DFT results

RbNiSnS₃ (space group P2₁/m, monoclinic) by r²SCAN+rVV10 → unsigned on-site spin magnetic moment (Ni, w/ SOC) 0.77 Bohr magnetons
NiRuSbO₆ (space group P3̄1c, trigonal) by r²SCAN+U → unsigned on-site spin magnetic moment (Ni, w/ SOC) 1.72 Bohr magnetons, unsigned on-site spin magnetic moment (Ru, w/ SOC) 1.48 Bohr magnetons